We ran r2SCAN meta-GGA on monoclinic La5N6Nb (C2/m, No. 12) and found that its atomic volume is 17 Å³/atom.

We ran r²SCAN+rVV10 on monoclinic Cl6K3Sc (P21/c, No. 14) and found that its electron effective mass is 22.00 m_0.

When monoclinic Ag3Au8Cu2 (P2/m, No. 10) is calculated with r2SCAN meta-GGA, the Fermi-level DOS including spin-orbit effects is 0.27 per eV per atom.

We ran r2SCAN meta-GGA on Zr5W (Cm) and found that its maximum ρλ over the transport axes is 15.9 ×10⁻¹⁶ Ω m².

We ran r2SCAN meta-GGA on ScHfAu4 (C2/m) and found that its C46 is -11.9 GPa.

We ran r2SCAN meta-GGA on MgNiIn2 (Cmcm) and found that its NN Ni–In separation is 2.66 angstrom and its NN Mg–Ni separation is 2.77 angstrom.

When tetragonal FeRh4V4 (I4/mmm, No. 139) is calculated with r2SCAN meta-GGA, the magnetization is 0.074 T and the spin polarization at the Fermi level is 60 %.

We ran r2SCAN meta-GGA on the 193Ir Mössbauer spectrum of orthorhombic IrMg (Cmmm, No. 65) and found that its mean isomer shift δ with respect to metallic iridium is 0.04 mm/s.